Simulation summary

EAM (force field) run on tetra-auricupride (AuCu), (110) surface, 12.0 Å film finished: E_surf = 1.34 J/m2
HSE06@PBE run on cristobalite-type boron arsenate (I-4), neutral oxygen vacancy, 30-atom cell finished: theoretical largest gap near E_F = 4.615 eV, theoretical HOMO-LUMO energy gap ΔE_HL = 4.615 eV
GGA-PBEsol run on CuZn (R-3m) (remark: doubtful) finished: DOS within ~0.4 eV of E_F = 0.247 states/eV per atom
LDA run on trigonal ordered TiS0.5Se1.5 (P3m1), tellurium at the selenium position (site 2 of 3), 1 in 12 finished: substitution energy E_sub = 0.68 eV
LAK run on orthorhombic ordered Mg0.2Zn0.8O (Imm2), neutral zinc vacancy (site 2 of 2), 30-atom cell finished: total magnetic moment per cell = 2 μ_B, max. atomic spin moment m_s = 0.304 μ_B
GGA-PBEsol run on trigonal Ga2NAs (P3m1), oxygen at the nitrogen position (site 2 of 3), 16.7% O finished: DOS within ~0.4 eV of E_F = 0.146 states/eV per atom
GGA-PBE run on rock-salt SrS (Fm-3m), (110) surface, 12.7 Å film finished: E_surf = 0.81 J/m2
PW91 run on monoclinic LiSbSeS (Pm) (remark: doubtful: the cell and its end members may not have kept one structure) finished: enthalpy of mixing ΔH_mix from the P21/m end members LiSbS2 and LiSbSe2 = 9.397 meV per atom
EAM (force field) run on cubic cobalt (Co) (Fm-3m), (111) surface, 10.1 Å film finished: E_surf = 1.95 J/m2; vs measured: Co (Fm-3m): mean surface energy = 2.282 J/m² (high temperature, near melting point)
GGA-PBEsol run on tetragonal hafnium vanadium nickel silicide (HfVNiSi2) (I-4m2), (100) surface, 5.6 Å film finished: DOS within ~0.2 eV of E_F = 1.028 states/eV per atom
LDA run on rhombohedral ordered Sn0.25Si0.25Ge0.5 (R3m), (11-20) surface, 6.3 Å film, hydrogen-capped (remark: doubtful: it includes the strain energy of another functional's geometry) finished: surface energy referenced to the bulk and molecular H2 = 0.112 J/m2
GGA-PBE run on OsRuAs4 (P2/m), (110) surface, 8.0 Å film finished: E_vac − E_F = 4.88 eV
r²SCAN run on WZ aluminum arsenide, (10-10) surface, 3.5 Å film finished: CBM depth below vacuum = 2.97 eV; vs measured: AlAs (F-43m): electron affinity = 3.5 eV (300 K)
GGA-PBE run on monoclinic ordered ZnS0.8Se0.2 (Cm), gallium at the zinc position (site 3 of 5), 1 in 15 (remark: doubtful: the moment doesn't fit the electron count, so bands are partly filled on this k-mesh) finished: total magnetic moment per cell = 0.875 μ_B, max. atomic spin moment m_s = 0.195 μ_B
GGA-PBEsol run on orthorhombic magnesium zinc oxide (Mg2ZnO3) (Immm), (001) surface, 4.5 Å film (remark: doubtful: it includes the strain energy of another functional's geometry) finished: E_surf = 2.33 J/m2
GGA-PBE run on InNbP2Br2, 2D slab (remark: doubtful) finished: CBM depth below vacuum = 5.51 eV